Simulation summary

| crystal | method | remark | ΔE_hop, easy direction [eV] |
|---|---|---|---|
| a single Co adatom on one layer of pseudomorphic Ir on Rh(111) | PBEsol | not checked against measurements; the added element's arrangement is assumed | 0.259 |
| single nickel adatom on 4H-SiC(0001) bearing one H on each top Si atom | r2SCAN+rVV10 | this method missed its lab check on barriers | 0.553 |